DFT results

[r2SCAN] Ni2AuZn3 in P4/mmm, on the lattice of Ni2AuCu3: mean nearest-neighbour distance = 2.467 Å, mean first-shell distance ⟨R⟩ for the Zn site = 2.636 Å
[BEEF-vdW] tetragonal W2IrCo in P4/mmm, tetragonal, on the lattice of W2IrRh: bulk resistivity × MFP, basal plane = 7.822 10⁻¹⁶ Ω m², ρ × λ parallel to the c axis = 12.80 10⁻¹⁶ Ω m²
[PET-OMat-S (machine-learned potential)] orthorhombic Ca6Ni3PdRh2 in Immm, orthorhombic: bulk modulus K = 57 GPa
[PET-MAD-S 1.6 (machine-learned potential)] trigonal TiTaMoRu3 in P3m1, trigonal (remark: doubtful: the cell is unstable against strain in DFT): VRH shear modulus G = 32.43 GPa, Hill-averaged Young's modulus = 92.06 GPa, elastic constant C11 = 276.4 GPa, elastic constant C12 = 152.4 GPa, elastic constant C13 = 143.0 GPa, elastic constant C33 = 285.7 GPa
[HSE06] tetragonal Ca2La4Sn2AsN in I4/mmm, tetragonal: formation energy per atom = -0.95 eV/atom
[PBEsol] monoclinic ordered Mg0.5Cd0.5S0.25Te0.75 in Cm, monoclinic, at 1 GPa (remark: doubtful): static dielectric constant = 9.3
[PBEsol] YFe2Si2 in I4/mmm: softest optical mode frequency at q = 0 (negative if unstable) = 166.4 cm-1
[HSE06] orthorhombic Y2Pt2Ni in Immm, orthorhombic: formation energy per atom = -1.04 eV/atom
[r2SCAN] tetragonal AgZn2GaO4 in I-42m, tetragonal: cell length a = 4.840 Å, c-axis lattice parameter = 8.589 Å, volumetric mass density = 6.146 g/cm³, mean nearest-neighbour distance = 1.942 Å
[HSE12] tetragonal ordered InP0.8Sb0.2 in I-4m2, tetragonal, -3% biaxial strain in the (001) plane, other dimensions held: theoretical minimum direct band gap = 1.213 eV
[MACE-MPA-0+D3(BJ) (machine-learned potential)] orthorhombic MgAgAsO4 in Cmcm, orthorhombic: bulk modulus K = 106 GPa
[PBEsol+DMFT] NiAl3 in C2/m: largest persistent d-electron local moment in the paramagnet = 0.056 μB, largest unscreened (instantaneous) d-shell local moment = 0.968 μB, m*/m_band = 1.112
[PBEsol+DMFT] tetragonal Ag10CoNi in I4/mmm, tetragonal: largest persistent d-electron local moment in the paramagnet = 1.843 μB, largest unscreened (instantaneous) d-shell local moment = 1.947 μB
[PBEsol] BaRu2GeP in I4mm: cell volume per atom = 19.6 Å³/atom
[TASK] rhombohedral aluminum carbide: theoretical VBM–CBM gap = 2.02 eV; vs lab value: band gap 2.0 eV (approximate value)
[HSE06] orthorhombic Hf2PtPd in Amm2, orthorhombic: theoretical VBM–CBM gap = 0.00 eV